ruthenium monosilicide in Pm-3m, cubic, C interstitial migration | r2SCAN+rVV10 on rescaled r2SCAN geometries (remark: not checked against measurements) | classical energy barrier to three-dimensional migration (no ZPE): 1.62 eV | energy barrier to diffusion in 3D with zero-point vibrational energy from r2SCAN: 1.59 eV
the gas-phase dissociation SiF3(OSiH3) → SiF3 + SiH3O | r2SCAN-D4//ωB97X-D3(BJ) (remark: not checked against measurements) | BDE at 0 K: 5.86 eV
O vacancy with added H near the amorphous HfO2/amorphous In3GaZn2O8 interface, 0.0 Å into the amorphous HfO2 from interface 2 | r²SCAN (remark: one site in one model; the passivant doesn't stay bonded at the defect; this method missed its lab check) | O–H bond length in charge state +3: 0.991 Å | harmonic O–H stretching wavenumber in charge state +3: 3173 cm^-1 | anharmonic oxygen-hydrogen stretching wavenumber, charge +3: 2808 cm^-1 | harmonic ν̃(O–D) for defect charge +3: 2310 cm^-1 | anharmonic ν(O-D), q = +3: 2120 cm^-1
bond-breaking step that turns adsorbed AlHI2 into adsorbed AlI2 plus hydrogen adatom on Al/Ni-terminated NiAl(110) | rev-vdW-DF2 (remark: this method missed its lab check) | energy barrier for the surface reaction from the adsorbed initial state: 0.07 eV | apparent activation energy relative to the gas-phase reactant: -2.11 eV
amorphous In-Ga-Zn oxide (In:Ga:Zn = 1:3:6), Zn atom (bonded to 3 O; to 4 O without the defect; 2.89 Å from the defect) at interstitial H (charge +1; as a hydroxyl; nearest metals Zn at 2.4 Å, Zn at 2.5 Å, Zn at 2.6 Å, Zn at 2.8 Å and Zn at 2.9 Å) | r²SCAN (remark: not checked against measurements; a learned potential made the glass; includes a lasting rearrangement of the glass; without the cell's charged background, about 0.2 eV higher per unit of positive charge; with the core hole its sign may differ) | initial-state Zn 1s core-level binding energy shift relative to the Zn average in the defect-free film: 0.27 eV | initial-state zinc 1s core-electron binding energy minus that of the same atom without the defect: 0.17 eV
gas-phase oxidative addition Rh(C2H4)Cp + HCl → RhH(C2H4)CpCl | ωB97X-D3(BJ) | Hirshfeld partial charge on the Rh atom of the first reactant: 0.31 e | Cl–H bond length (reacting bond, second reactant): 1.28 Å | Mayer bond index for the Cl-H bond that reacts in the second reactant: 0.99 | Hirshfeld charge on Cl in the second reactant: -0.13 e
single gas-phase pair of neutral Li and Tc atoms, lowest electronic state found, relative to the separate atoms | scalar-relativistic r2SCAN (remark: not checked against measurements; r2SCAN's free Tc atom has a configuration that isn't the lowest in CCSD(T)) | interaction energy at a separation of 1.2 Å: 9.807 eV | interaction energy at a separation of 1.3 Å: 6.466 eV | interaction energy at a separation of 1.4 Å: 4.307 eV | interaction energy at a separation of 1.5 Å: 2.732 eV | interaction energy at a separation of 1.6 Å: 1.714 eV | interaction energy at a separation of 1.8 Å: 0.606 eV
gas-phase dissociative ionization e⁻ + BMe2Et → BMe2⁺ + C2H5 + 2 e⁻ | r2SCAN-D4//ωB97X-D3(BJ) (remark: not checked against measurements) | thermochemical reaction threshold ΔE(0 K): 9.99 eV
amorphous Al2O3 with 7.2 OH per nm², reaction O-H* + Ru(tmm)(CO)3 → O-Ru(CO)3(tmm·H)* (Ru(tmm)(CO)3 = tricarbonyl(trimethylenemethane)ruthenium) at a full inhibitor layer of acetic acid (bound by AcOH + OH* → C2H3O2* + H2O; 5.4 per nm²), less one molecule per cell,, 1.11 nm² cell, gas at 10 Pa | transition-state theory on r2SCAN+rVV10 (remark: not checked against measurements; one patch of a glass that a learned potential made; the reference layer relaxed to a lower form; the slab has a lower form; with estimated vibrations) | log10(ν / s⁻¹) of the reaction out of the adsorbed state at 250 °C: 12.0 | log k (base 10, k in s⁻¹) for the surface reaction from the adsorbed state at 250 °C: -5.5
NH2/NH-terminated amorphous Si3N4 (4.3 NH2/nm², 4.3 NH/nm²), reaction N-[C2H6ClSi]* + Hf(NMe2)4 → N-Hf(NMe2)3* + [C2H6ClSi]NMe2 (Hf(NMe2)4 = tetrakis(dimethylamido)hafnium) at a full inhibitor layer of dichlorodimethylsilane (bound by SiMe2Cl2 + H* → SiC2H6Cl* + HCl; 2.6 per nm²), 1.16 nm² cell | rev-vdW-DF2//r2SCAN+rVV10 (remark: not checked against measurements; from a constrained structure, not a true saddle; its edge-sharing tetrahedra may be unusually reactive; one patch of a glass that a learned potential made; the slab has a lower form) | TS energy relative to separated reactants: 4.04 eV | Ea from the adsorbed state: 4.71 eV
uncovered (0001) face of ruthenium, intact adsorbed MoCl5, coverage 0.99 per nm² | r2SCAN on r2SCAN+rVV10 geometries | adsorbate-modified work function: 5.66 eV
NbSi2 film grown by thermal ALD from successive NbI5, SiH4 and H2 exposures, in that order, on Si-terminated NbSi2(10-12), doses: 10 Pa for 2 s then 100 Pa for 10 s then 100 Pa for 10 s, with 5 s purges | a mean-field microkinetic model on optB88-vdW//rev-vdW-DF2 (worse than guessing on published processes) (remark: this model missed its lab check; saturation is unsure, as dense layers rebuild the surface; a dose's limit may be the assumed depth at some temperatures; near this end, the outcome rests on a by-product's vapour pressure, which is very unsure) | ALD window upper limit (scan range 50–400 °C): 175 °C
CHCC* → CCC* + H* on Mo(111) | r2SCAN+rVV10//rev-vdW-DF2 (remark: not checked against measurements) | reaction energy with each species adsorbed separately: 0.55 eV
gaseous OsF3⁻, quintet, anion of: osmium trifluoride | ωB97X-D3(BJ) | zero point energy (ZPE): 0.131 eV
bare W(110), Cl atom (in C10H9ClHf; bonded to Hf, and to 2 W of the surface) of reacted HfCp2Cl2 (split into C10H9ClHf (on W), H (on W) and Cl (on W)), coverage 0.88 per nm² | RPBE ΔSCF on r2SCAN+rVV10 geometries (remark: its lab check passed, but had no case like this; other products may be lower) | Cl 2p3/2 core-level binding energy relative to EF (calibrated against one experimental peak): 199.45 eV
rearranged form of α-cristobalite SiO2(101) with NH2, after replacing 3.7 NH2 per nm² by Cl, 1.63 nm² cell | HSE06//r2SCAN+rVV10 (remark: the surface is metastable, as it has a lower form) | E_vac(modified) − E_vac(unmodified), each relative to the potential deep in the slab: 1.73 eV